Computed values

| crystal | space group | functional | computed band-gap energy [eV] |
|---|---|---|---|
| TaNi3 | P21/m | r2SCAN | 0.00 |